Calculated properties

Calculations on a free-standing (100) film of 8 cation layers cut from α-PbO2-type (Pbcn) TiO2 (indexed on a 4.5 × 5.5 × 4.9 Å cell, bare) with one-shot HSE06 on r2SCAN+rVV10 orbitals and geometries (remark: not checked against measurements; these methods wrongly put other TiO2 phases below rutile) yield a relative energy with respect to the bulk rutile phase (P42/mnm) of 259.7 meV per cation and an energy of the parent bulk crystal relative to bulk rutile (P42/mnm) of -8.7 meV per cation.